| Crystal | Case | Theory | Calculated electronic band gap (at the transition state) [eV] |
|---|---|---|---|
| polar orthorhombic (Pca21) Hf0.5Zr0.5O2 with Ga on 3.12% of the cation sites, Sc on 3.12% of the cation sites and compensating vacancies on 1.56% of the O sites | stress-free, one quasi-random Hf15Zr15GaScO63 cell, uniform polarization reversal with oxygen crossing the cation planes, through Pbcm | HSE06 on r2SCAN+rVV10 geometries | 4.93 |